Compound; Symmetry; Functional; Remark; Average vF [10⁵ m/s]
InAlNSb; R3m; SCAN; doubtful; 4.451
Sb (antimony); Pm-3m; LAK; -; 16.70